{"compound": "α-cristobalite SiO2(101) with 4.9 single silanols per nm²", "system": "band of the O-H stretch of weakly hydrogen-bonded OH bonded to Si (the higher in wavenumber of 2 such; 4 modes per cell) at the reacting site after the step O-H* + MoOCl4 → O-MoOCl3* + HCl, 1.6 nm² cell", "method": "r2SCAN+rVV10", "remark": "not checked against measurements; the product may have lower forms", "infrared intensity (per cell, field normal to the surface) [km/mol]": 130}
{"compound": "otherwise H-covered Si(001)-2×1", "system": "band of the rock of SiH3 bonded to Ge (2 modes per cell) at the reacting site after the step Si2H6(g) → SiH3* + SiH3* (at neighbouring atoms of two dimers in one row (bare Si and bare Ge)), 2.4 nm² cell", "method": "r2SCAN+rVV10", "remark": "not checked against measurements; this method's intensities are noisy on Si and Ge, and weak ones by twofold or more; the product may have lower forms", "infrared intensity (per cell, field normal to the surface) [km/mol]": 0.2}